With HSE06 hybrid DFT, we obtain for the (001) surface of tetragonal BiLa2Te (I4_1/amd, no. 141) (9.7 Å slab) a calculated band gap of 0.0 eV.